Simulation summary

| compound | space group | system | theory | remark | K$_0$ [GPa] | measured |
|---|---|---|---|---|---|---|
| Hf5C2N3 | R-3m | - | PET-MAD-S 1.6 (machine-learned potential) | - | 219 | - |
| AlGaNP | Pmm2 | - | GGA-PBEsol | - | 122 | - |
| Al$_2$AsSb | P$\bar{4}$m2 | on the lattice of Ga2AsSb | PBE+D3(BJ) | - | 60 | - |
| InScN$_2$ | R$\bar{3}$m | - | GGA-PBEsol | - | 195 | - |
| Ge$_2$N$_2$O | Cmc2$_1$ | - | MACE-MPA-0 (machine-learned potential) | - | 81 | - |
| In3P2As | C2221 | - | PET-OMat-S (machine-learned potential) | - | 54 | - |
| rock-salt InN | Fm-3m | - | SCAN | - | 197 | bulk modulus 163 GPa (rock-salt, high-pressure phase, zero-pressure value, energy-dispersive XRD) |
| Au$_4$Co$_2$Fe | R$\bar{3}$m | - | PET-OMat-S (machine-learned potential) | - | 142 | - |
| Mo$_5$Ta | P2/m | - | EAM (force field) | - | 255 | - |
| FeTeO$_4$ | Cmmm | - | GGA-PBEsol | not the ground state | 169 | - |
| Pt2Co3AgAl6 | P-3m1 | - | PET-OMat-S (machine-learned potential) | - | 153 | - |
| hcp cobalt | P6$_3$/mmc | - | GGA-PBE | - | 215 | bulk modulus 182.4 GPa (hexagonal, single crystal, 293 K, adiabatic, from single-crystal elastic constants, Voigt average) |
| NbAlC$_2$ | R$\bar{3}$m | - | MACE-MPA-0 (machine-learned potential) | - | 249 | - |
| InBP$_2$ | P$\bar{4}$m2 | - | GGA-PBEsol | - | 100 | - |
| Ni$_4$ZrSrP$_4$ | C2/m | - | GGA-PBEsol | - | 156 | - |
| Bi$_2$AlIn | P3m1 | - | PBE+D3(BJ) | - | 39 | - |